Simulation summary

An O atom (bonded to 1 In and 3 Zn; 3.89 Å from the defect) at interstitial H (charge -1; as a hydroxyl; nearest metals Zn at 2.0 Å, Zn at 2.3 Å, Zn at 2.5 Å, Zn at 2.5 Å and Zn at 2.8 Å) in amorphous oxide of In and Zn in the atomic ratio 1:5 was studied in HSE06 on r2SCAN geometries (remark: such values missed their lab check; a learned potential made the glass; it may ionize in a larger cell; metals trap two of the electrons, and in HSE06 such forms are almost never as stable as charge +1), where its ¹⁷O NMR quadrupolar coupling parameter C_Q equals -2.55 MHz. vacancy-compensated Er-doped Pca2₁ Hf<sub>0.5</sub>Zr<sub>0.5</sub>O<sub>2</sub>, Er on 6.25% of cation sites and vacancies on 1.56% of O sites (polar-phase (001) in-plane lattice, ε<sub>∥</sub> = 0%, this phase in its lowest-energy epitaxial orientation, single quasirandom Hf<sub>15</sub>Zr<sub>15</sub>Er<sub>2</sub>O<sub>63</sub> supercell) was studied in r²SCAN (remark: not checked against measurements; 4f levels left out), where its calculated E<sub>gap</sub> (counting any defect levels) equals 3.9 eV. Hf(CH<sub>3</sub>O)* → Hf* + CH<sub>3</sub>O* on the Hf/N-terminated HfN(100) surface was studied in optB88-vdW//rev-vdW-DF2 (remark: this method puts whole depositions too far uphill), where its reaction energy for separately adsorbed reactants and products equals 0.77 eV. The band of the scissor of CH2 bonded to C and N (mixed with the antisymmetric deformation of CH3 bonded to C; 2 modes per cell) at the reacting site after the step O-H* + SiMe3(NEt2) → O-SiMe2(NEt2)* + CH4 on alpha-cristobalite SiO<sub>2</sub> (101) surface carrying 4.9 × 10¹⁴ single silanols/cm² (lateral cell size 1.6 nm²) was studied in rev-vdW-DF2 (remark: not checked against measurements; the product may have lower forms), where its out-of-plane IR intensity per cell equals 0.9 km/mol. Within r2SCAN ΔSCF on r2SCAN+rVV10 geometries, a C atom (in C2H3O2; bonded to 2 O and C) of reacted acetic acid (split into C2H3O2 (on Si) and H (on N)) on a-Si<sub>3</sub>N<sub>4</sub> whose surface holds 4.3 F and 4.3 NH per nm² (at a coverage of 0.86/nm²) (remark: not checked against measurements; one small patch, and a learned potential made the glass; the surface is metastable, as it has a lower form; other products may be lower; less sure, as electrons probably drifted into a level that the hole pulls down) is found to have a C 1s binding energy shift relative to C bonded to 2 O and C in gas-phase AcOH of -1.26 eV and a core-hole screening contribution to the C 1s binding energy shift with respect to C bound to 2 O and another C in gaseous AcOH of -1.73 eV. The recoil ejection of Hf from the surface of amorphous HfO2 with 6.7 OH per nm², then modified (OH replaced by Cl: 3.3 per nm²) (kick along the outward normal to the Hf atom, which has 5 Hf-O and 2 Hf-Cl bonds to the surface and lies 3.39 Å below the highest atom, 1.19 nm² cell at 0 K, one trajectory after a recoil of 15.57 eV, the departing fragment being the kicked atoms with any ligands that hung on them, less any that have broken away) was studied in r2SCAN molecular dynamics (remark: may be off, as the trajectory didn't conserve energy well; a learned potential made the glass), where its maximum decelerating force on the outgoing fragment equals 8.42 eV/Å and its rise of the departing fragment at the greatest force equals 0.80 Å. Within transition-state theory on HSE06-D3(BJ)//r2SCAN+rVV10, the reaction AsH3(g) → AsH2* + H* (dissociative adsorption; AsH2 goes to the In atom and H to the P atom) at two top atoms that face each other across a trough (bare In and bare P) on clean InP(110) surface (periodic cell with a 1.47 nm² cross section) (remark: r2SCAN+rVV10 missed its lab check on barriers) is found to have a decadic logarithm of the unimolecular rate constant (s⁻¹) for reaction of the adsorbed complex at 400 °C of 10.4, a decadic logarithm of the unimolecular rate constant (s⁻¹) for reaction of the adsorbed complex at 550 °C of 10.7 and a decadic logarithm of the unimolecular rate constant (s⁻¹) for reaction of the adsorbed complex at 700 °C of 11.0. the gas-phase ligand exchange Ti(CH3)2Cp2 + Si2H6 → TiH(CH3)Cp2 + CH3SiH2SiH3 was studied in PW6B95-D3(BJ)//ωB97X-D3(BJ) (remark: not checked against measurements), where its activation enthalpy at 298 K relative to the separated reactants on the singlet surface equals 101.2 kJ mol⁻¹.